First-principles data

FeIrGa in P-62m
functional: r2SCAN meta-GGA
product of resistivity and electron mean free path along the least favourable axis: 22.1 ×10⁻¹⁶ Ω m²
spin polarization P of the electric current: 61 %

Li3ScBr4Cl2 in C2
functional: r2SCAN meta-GGA
energy above the convex hull: 9 meV per atom
cohesion energy: 3.62 eV per atom
mass per unit volume: 3.17 g/cm^3

MnZr2TiS6 in R3
functional: r2SCAN meta-GGA
local magnetic moment on Mn: 4.17 Bohr magnetons
local magnetic moment on Ti: -0.85 Bohr magnetons

Mg2Ag5Au5 in C2/m
functional: r2SCAN meta-GGA
mean atoms-in-molecules (AIM) charge on Mg: 1.61 e
mean atoms-in-molecules (AIM) charge on Ag: -0.09 e
mean atoms-in-molecules (AIM) charge on Au: -0.56 e